rev-vdW-DF2 predicts that HfSn3S8 (P3m1, trigonal) has a hole mass (harmonic mean over directions) of 1.125 m_e.